Simulation summary

According to PBEsol on HSE06 geometries, Fe on La's site in hexagonal La2O3 (P-3m1) (charge +3, spin 2, about C1 symmetry) (remark: this charge is never the stable one; a lower, rearranged state exists; not a gapped ground state in this method) has a total spin population on the Fe atoms of 2.13 electrons, a total spin population on the La atoms of 0.05 electrons and a total spin population on the O atoms of 1.82 electrons.